crystal & symmetry & case & theory & remark & density of states within about 0.2 eV of the Fermi energy [states/eV per atom] \\
\hline
ordered Ta$_{0.5}$Nb$_{0.5}$S$_2$ & - & atomically thin sheet & PW91 & - & 0.761 \\
NiZnS$_2$ & C2/m & - & PW91 & doubtful & 0.306 \\
HgAl2CSi & P3m1 & at 3 GPa & PW91 & doubtful & 0.363 \\
Pt$_3$Cu$_3$Al$_2$ & R$\bar{3}$m & - & DFT (r2SCAN) & - & 0.281 \\